Simulation summary

LuAg4Zn2 (I4/mmm); r²SCAN; lowest optical vibration 60 cm⁻¹; highest vibration at Γ, without the longitudinal shift 207 cm⁻¹; frequency of Lu with the other atoms held 79 cm⁻¹
IrNbO2Cl4 (C2/m); r2SCAN+rVV10; lowest optical vibration -132 cm⁻¹; highest vibration at Γ, with the longitudinal shift 935 cm⁻¹
Cs2HfCl4F2 (C2/m); r2SCAN+rVV10; lowest optical vibration 42 cm⁻¹; highest vibration at Γ, with the longitudinal shift 545 cm⁻¹
zirconium(IV) chloride (ZrCl4) (C2/m); r2SCAN+rVV10; lowest optical vibration 50 cm⁻¹; highest vibration at Γ, with the longitudinal shift 420 cm⁻¹
mercury(II) metavanadate (HgV2O6) (C2/m); r2SCAN+D4; lowest optical vibration 80 cm⁻¹; highest vibration at Γ, with the longitudinal shift 998 cm⁻¹; total width of the hyperbolic ranges 664 cm⁻¹; lowest polar vibration 80 cm⁻¹
TlCl (Pm-3m); r2SCAN+rVV10; lowest optical vibration 61 cm⁻¹; highest vibration at Γ, with the longitudinal shift 169 cm⁻¹
Ca3B2C4N4 (C2/m); r2SCAN+rVV10; lowest optical vibration 80 cm⁻¹; highest vibration at Γ, with the longitudinal shift 2029 cm⁻¹; total width of the hyperbolic ranges 364 cm⁻¹; lowest polar vibration 127 cm⁻¹
TaO2(ClO2) (Pm); r2SCAN+rVV10; lowest optical vibration -19 cm⁻¹; highest vibration at Γ, with the longitudinal shift 948 cm⁻¹
CaTaVO6 (P1); r2SCAN+rVV10; lowest optical vibration 120 cm⁻¹; highest vibration at Γ, with the longitudinal shift 951 cm⁻¹; total width of the hyperbolic ranges 668 cm⁻¹; lowest polar vibration 120 cm⁻¹
PbBi2Se4 (R-3m); r2SCAN+rVV10; lowest optical vibration 30 cm⁻¹; highest vibration at Γ, with the longitudinal shift 178 cm⁻¹
yttrium metaborate (YB3O6) (Pca2_1); r2SCAN+rVV10; lowest optical vibration 59 cm⁻¹; highest vibration at Γ, with the longitudinal shift 1337 cm⁻¹; total width of the hyperbolic ranges 662 cm⁻¹; lowest polar vibration 113 cm⁻¹
Ra2CaCl6 (P-62m); r2SCAN+rVV10; lowest optical vibration 56 cm⁻¹; top vibration frequency 237 cm⁻¹
HgF2 (Pnma); r²SCAN; lowest optical vibration 39 cm⁻¹; width of negative permittivity between 30 and 330 cm⁻¹ 87 cm⁻¹
CaIrH6 (R3m); r²SCAN; lowest optical vibration -2696 cm⁻¹; highest vibration at Γ, without the longitudinal shift 2075 cm⁻¹
Ti2PoO6 (P-31m); r2SCAN+rVV10; lowest optical vibration 46 cm⁻¹; lowest polar vibration 74 cm⁻¹; width of negative permittivity between 30 and 330 cm⁻¹ 131 cm⁻¹
ZnBe2Br6 (Pmm2); r2SCAN+rVV10; lowest optical vibration 35 cm⁻¹; highest vibration at Γ, with the longitudinal shift 583 cm⁻¹; total width of the hyperbolic ranges 213 cm⁻¹